At the PBE+U level, rhombohedral CuFeHf2O6 in R3, No. 146 shows a net moment of 0.50 μB per atom.
According to MACE-MPA-0 (machine-learned potential), hexagonal TiCoGe in P-62m, No. 189 (+1.5% equibiaxial strain in (0001)) has an energy relative to the unstrained cell of 3.252 meV/atom and a mean in-plane stress, positive in tension of 2.365 GPa.
At the PET-OMat-S (machine-learned potential) level, trigonal FeMo2 in P-3m1, No. 164 (P-3m1 configuration, 42% heteroatomic pairs) shows a volume of 14.4 Å³ per atom.
At the PET-OMat-S (machine-learned potential) level, orthorhombic GaBAsSb in Pmm2, No. 25 shows a volume of 21.1 Å³ per atom.